Computed values

amorphous SiO2 with 4.1 Si-CH3 per nm², reacted tBuCOOH (turned into C6H13O2 (with CH3 from the slab, on Si)), coverage 0.69 per nm²; r2SCAN on r2SCAN+rVV10 geometries (remark: one small patch, and a learned potential made the glass; other products may be lower); vacuum-level shift upon adsorption (vs. the adsorbate-free surface): 0.05 eV